Q: What does r2SCAN give for Tc on the Al site (Tc_Al) in corundum (aluminium oxide) (in its lowest form at each charge) (remark: the supercell may bias an open shell's anisotropy; not checked against measurements)?
A: The slope of the defect formation energy versus biaxial strain in the (001) plane (tensile positive) for charge state 0 is -197 meV/%, the rate of change of the formation energy with uniaxial-stress tensile strain along [100], q = 0, lowest value over orientations is -78 meV/% and the strain sensitivity of the defect formation energy under [100] uniaxial tensile stress, signed maximum over orientations (q = 0) is -60 meV/%.